Simulation summary

Calculations on LiMnN in P4/nmm with r2SCAN, averaged at 300 K yield an average hole effective mass of 0.94 m_0.
Calculations on tetragonal Ba8HfSn7O24 in I4/mmm, no. 139 with r2SCAN, averaged at 300 K yield an average hole effective mass of 1.99 m_0.